Calculated properties

| crystal | system | method | remark | result |
|---|---|---|---|---|
| amorphous TiO2 (4.1 OH per nm²) that has undergone O-H* + MoCl5 → O-MoCl4* + HCl | reaction MoCl4* + H2 → MoHCl3* + HCl, 1.46 nm² cell, gas at 10 Pa | transition-state theory on r²SCAN+rVV10 | not checked against measurements; one patch of a glass that a learned potential made | kB T² d ln k/dT for the reaction from the adsorbed state at 250 °C 1.20 eV; log10(ν / s⁻¹) of the reaction out of the adsorbed state at 250 °C 12.0; log10(k/s⁻¹) from the adsorbed state at 250 °C 0.4; log10 of the back-reaction rate constant in s⁻¹ at 250 °C 12.5; Arrhenius-form activation energy for release of the gaseous product from the surface at 250 °C 0.51 eV; log10(A_des / s⁻¹) for the gaseous product at 250 °C 15.4 |
| amorphous HfO2 surface with an OH density of 6.7 nm⁻² | reaction O-H* + Ru(EtCp)2 → O-Ru(EtCp)* + EtCpH (Ru(EtCp)2 = bis(ethylcyclopentadienyl)ruthenium), 1.19 nm² cell, gas at 10 Pa | transition-state theory on ωB97M-V//r²SCAN+rVV10 | r2SCAN+rVV10 missed its lab check on sticking probabilities; crowded by its periodic images; one patch of a glass that a learned potential made | kB T² d ln k/dT for the reaction from the adsorbed state at 250 °C 2.38 eV; log10(k/s⁻¹) from the adsorbed state at 250 °C -11.1 |
| clean Ru(0001) | reaction RuCp2 → C10H9Ru* + H* (by C-H scission; RuCp2 = bis(cyclopentadienyl)ruthenium) at a full inhibitor layer of acetylacetone (enol) (bound by Hacac → C5H7O2* + ½ H2; 2.5 per nm²), less one molecule per cell,, 1.57 nm² cell, gas at 10 Pa | transition-state theory on r²SCAN+rVV10 | not checked against measurements; with estimated vibrations | kB T² d ln k/dT for the reaction from the adsorbed state at 250 °C 0.15 eV; log10(ν / s⁻¹) of the reaction out of the adsorbed state at 250 °C 12.1; log10(k/s⁻¹) from the adsorbed state at 250 °C 10.7; log10 of the back-reaction rate constant in s⁻¹ at 250 °C 9.7; log10 of the reaction probability per surface collision at 250 °C 0.0 |
| bare Cu(111) | reaction AlMe2(OiPr) → C5H12AlO* + H* (by C-H scission; AlMe2(OiPr) = isopropoxodimethylaluminium) at a full inhibitor layer of butanethiol (bound by BuSH → C4H9S* + ½ H2; 6.1 per nm²), 1.48 nm² cell, gas at 10 Pa | transition-state theory on optB88-vdW//r²SCAN+rVV10 | not checked against measurements; a surface atom is drawn up, over an unknown barrier; from a constrained structure, not a true saddle; with estimated vibrations | kB T² d ln k/dT for the reaction from the adsorbed state at 250 °C 2.80 eV; log10(k/s⁻¹) from the adsorbed state at 250 °C -14.9; log10 of the reaction probability per surface collision at 250 °C -28.4 |